DFT results

formula  system  functional  remark  minimum N–N bond length [Å]  length of the longest nitrogen–nitrogen bond [Å]  vertical position with respect to the top non-H surface atom prior to adsorption [Å]
dehydrated a-SiO2 (strained, exposed Si sites, 1.4 free OH nm⁻²)  N atom (bonded to 2 N) of intact adsorbed benzotriazole, θ = 0.69 nm⁻²  r²SCAN+rVV10  one small patch, and a learned potential made the glass; the surface is metastable, as it has a lower form  1.30  1.33  0.8